According to r²SCAN+rVV10, a tantalum-for-vanadium substitution in Rb₂VAs₂ in Ibam (1 of 6 replaced) has a net spin magnetic moment per cell of 6 Bohr magnetons and a maximum spin magnetic moment on a single atom of 1.624 Bohr magnetons. At the DFT-r2SCAN level, the (100) CsCu₅Se₃ surface in Pmma (9.9 Å thick film) shows an E_vac − E_VBM of 4.1 eV. At the DFT-r2SCAN level, CsCd4P3 in P4/mmm shows a calculated largest eigenvalue gap in the neighborhood of the Fermi level of 0.791 eV and a calculated energy separation between the highest filled and lowest empty states of 0.791 eV. At the r²SCAN+D3(BJ) level, an ultrathin sheet of SnAu₂F₈ in P1̄ (thickness 1 layer) (remark: doubtful) shows a hole eff. mass (directional harmonic avg.) of 6.269 m_0. According to HISS, the (110) half-Heusler VRuSb surface in F4̄3m (10.6 Å thick film) has a calculated smallest valence-to-conduction band gap at the same k-point of 1.144 eV. At the DFT-HSE06 level, MgRh₂Si in Cmcm (remark: doubtful: it includes the strain energy of another functional's geometry) shows an E_f of -0.9 eV/atom. At the DFT-HSE06 level, the (112̄0) ordered Mg₀.₅Zn₀.₅S surface in P3m1 (3.9 Å thick film) shows a surface formation energy of 0.4 J m-2. According to HISS+SOC, the (100) Li₂BaGeO₄ surface in I4̄2m (13.4 Å thick film) has a calculated band-gap energy of 5.3 eV. According to PET-OMat-S+D3(BJ) (machine-learned potential), Cl substituting for Se (14-fold site) in La4N2Se3 in C2/c (1 in 12) has a substitution energy of -0.8 eV. At the r²SCAN+rVV10 level, Zr substituting for Ta in 2H-TaSe2 in P63/mmc (1 in 8) shows an electronic density of states near the Fermi level (within about 0.4 eV) of 0.515 states/eV per atom. At the TM level, the (100) LaRu₂Ge₂ surface in I4/mmm (4.3 Å thick film) shows a work function of 4.2 eV. According to DFT-PBEsol, NpIr₂Si₂ in P4/nmm (remark: not the ground state) has an E_f of -0.7 eV/atom. According to DFT-PBEsol, the (100) ordered Si₀.₅Ge₀.₅ surface in C2 (H-terminated 12.3 Å slab) has an electron affinity χ of 3.7 eV. At the PET-OMat-S (machine-learned potential) level, a germanium-for-antimony substitution in Ca₂Sb₂O₇ in Fd3̄m (1 of 8 replaced) shows a substitution energy of 0.4 eV. At the DFT-r2SCAN level, the (110) Y₈C₄Bi surface in C2/m (6.9 Å thick film) shows an E_vac − E_VBM of 2.9 eV. According to DFT (LDA), the (010) Ag₂HgGeS₃Se surface in Cm (15.9 Å thick film) (remark: doubtful: it includes the strain energy of another functional's geometry) has a surface formation energy of 0.5 J m-2.